Simulation summary

crystal, system, method, remark, ΔE‡ relative to the separated reactants [eV], energy barrier with respect to the adsorbed state [eV], "ΔE, separated reactants → adsorbed products [eV]", ΔE_rxn (separated reactants → separated products) [eV]
amorphous SiO2 with 4.1 OH/nm², "reaction O-[C5H13O2Si]* + Hf(NMe2)4 → O-Hf(NMe2)3* + [C5H13O2Si]NMe2 (Hf(NMe2)4 = tetrakis(dimethylamido)hafnium) at a full inhibitor layer of trimethoxy(propyl)silane (bound by Si(nPr)(OMe)3 + H* → SiC5H13O2* + CH4O; 2.8 per nm²), 1.45 nm² cell", rev-vdW-DF2//r2SCAN+rVV10, not checked against measurements; one patch of a glass that a learned potential made; the slab has a lower form, 2.37, 3.00, 1.30, 0.31